Computed values

| crystal | case | method | remark | stable charge with the Fermi level at the VBM of amorphous HfO2 [e] | stable charge with the Fermi level at the CBM of amorphous HfO2 [e] |
|---|---|---|---|---|---|
| an O vacancy with added H near the interface of amorphous HfO2 on amorphous SiO2 | 0.3 Å into the amorphous HfO2 from interface 1 | HSE06 | one site in one model; shallow levels aren't counted; the passivant doesn't stay bonded at the defect; includes a wider rearrangement of the stack; its depth differs with its charge | 3 | -1 |
| a-HfO2/a-Al2O3 interface with a nearby oxygen vacancy | at a depth of 0.5 Å in amorphous HfO2 from interface 2, with 1 Al and 3 Hf nearest neighbors | HISS | one site in one model; shallow levels aren't counted; a lower structure may be missing | 2 | -2 |